DFT results

Task: estimate the r2SCAN meta-GGA result for the (111) surface of Nb3Tc (P4/mmm).
Answer: vacuum work function 3.77 eV

Q: What does r2SCAN meta-GGA give for the (102) BaAu₂Ga₂ surface (No. 62)?
A: The vacuum work function is 2.61 eV.

Task: estimate the r2SCAN+rVV10 result for the (001) Sc₅Sb₄Se surface (No. 87).
Answer: vacuum work function 3.96 eV

Task: estimate the r2SCAN meta-GGA result for the (10-17) surface of Ti2Cr2C3 (R-3m) (no spin).
Answer: vacuum work function 4.27 eV

Q: What does r2SCAN meta-GGA give for the (11̄0) Mn₂Al₁₃ surface (No. 2)?
A: The vacuum work function is 4.26 eV.

Task: estimate the r2SCAN+rVV10 result for the (10-14) surface of Sm2InTe (R-3m).
Answer: vacuum work function 3.75 eV

Task: estimate the r2SCAN meta-GGA result for the (001) TbRh₂Ge₂ surface (No. 139).
Answer: vacuum work function 2.66 eV

Task: estimate the r2SCAN+rVV10 result for the (110) Li₂PdGe surface (No. 216).
Answer: vacuum work function 3.89 eV